## Re2Sc5O12 (C2/m)
r2SCAN meta-GGA results
total magnetic moment per atom: 0.00 Bohr magnetons per atom